Compound  Space group  Case  Method  Remark  Result
amorphous indium gallium zinc oxide with an atomic ratio of In:Ga:Zn = 3:1:2  -  O atom (neighbours Ga at 1.88 Å (which has 4 O), Zn at 1.90 Å (4 O), Zn at 1.95 Å (4 O), Zn at 2.10 Å (4 O)), pristine, quenched model 4, 1 eV broadening, energies calibrated against the measured ZnO peak  r²SCAN with a full core hole  not checked against measurements; a learned potential made the glass  peak cross-section of the O K-edge absorption (1st of 2 peaks) 1.30 Mb; peak cross-section of the O K-edge absorption (2nd of 2 peaks) 0.38 Mb
alpha-quartz GeO2  -  tungsten interstitial  DD-RSH-CAM  a lower state may be missing; spin-orbit coupling matters here, and is left out; less sure for a partly filled d or f shell; the host's gap may be too wide; the guest may have taken a host atom's site; this method missed its lab check  transition level above valence band (+4/+3) 3.65 eV; transition level below conduction band (+4/+3) 5.01 eV; transition level above valence band (+3/+2) 4.83 eV; transition level below conduction band (+3/+2) 3.84 eV
β-Si3N4(0001) slab carrying 6.0 OH and 6.0 NH surface groups per nm²  -  reaction OH* + Hacac → acac* + H2O (Hacac = acetylacetone (enol)), 1.50 nm² slab cell, gas phase at 10 Pa  transition-state theory on r²SCAN+rVV10  not checked against measurements; the slab has a lower form  Arrhenius activation energy of desorption of the gaseous product (250 °C) 0.37 eV; log10 of the prefactor of desorption of the gaseous product in s⁻¹ (250 °C) 15.8; log10 of the rate constant of desorption of the gaseous product in s⁻¹ (250 °C) 12.3
gaseous CBrI2  -  name: bromodiiodomethyl radical  ωB97M-V//ωB97X-D3(BJ)  not checked against measurements  vertical ionization energy 7.69 eV; vertical electron affinity 1.28 eV; adiabatic electron affinity 2.35 eV; anion vertical detachment energy 3.17 eV
amorphous form of Ga2O3  -  O atom (bonded to 3 Ga; 2.98 Å from the defect) at interstitial H (charge -1; as a hydroxyl; nearest metals Ga at 2.3 Å, Ga at 2.5 Å, Ga at 2.6 Å, Ga at 2.9 Å and Ga at 3.2 Å)  r2SCAN meta-GGA  such values missed their lab check; a learned potential made the glass; metals trap two of the electrons, and in HSE06 such forms are almost never as stable as charge +1; includes a lasting rearrangement of the glass  quadrupole coupling C_Q of ¹⁷O 6.47 MHz; field-gradient asymmetry η 0.50
Mo3Si  Pm-3n  (2 1 0) face, outer planes as cut: Mo/Mo4Si/Mo/Si at depths of 0.0/0.5/1.1/1.6 Å  optB88-vdW//rev-vdW-DF2  not checked against measurements  surface energy (at mid-range chemical potentials) 2.99 J/m²
NH3-aided aqueous reaction of water with the SiO2 model cluster Si(OSiH3)F2-OSiH3 that breaks the Si–O bond  -  3 added explicit waters, c(etchant) = 1 mol/L, along the associative path  ωB97M-V/SMD//B3LYP-D4  this method missed its lab check; the change with temperature is unreliable  Gibbs energy barrier at 80 °C (largest rise from the reactants or any minimum reached first) 59.5 kJ/mol; log10 of the Eyring rate per bond in s⁻¹ (80 °C, 1 mol/L of etchant) 4.1
hydrogenated amorphous silicon carbide (SiC:H) with 42% H (modelled as Si40C44H60)  -  reaction Si-H + H2 → Si-H + H2 of one molecule with one Si-H bond, at one 1.48 Å bond picked as typical, with the attacked Si bonded to H at 1.48, C at 1.84, C at 1.88 and C at 1.95 Å, and the leaving H to 1 Si  PBE0-D3(BJ) on r²SCAN+rVV10 geometries  barely checked against measurements; the glass is a bond-switching model; other bonds change too; probably about 0.2 eV too low, to judge by coupled cluster on molecules  transition-state energy (relative to the free gas and the empty glass) 2.74 eV; activation barrier (from the molecule's lowest state beside the bond) 2.73 eV